DFT results

GaHfSe3 (space group R3m) by r²SCAN+rVV10 => magnetization M 0.00 μB/atom
Ni3Al2Si3(100) surface (space group Pmmn), spin polarisation off by r2SCAN => work function Φ 4.87 eV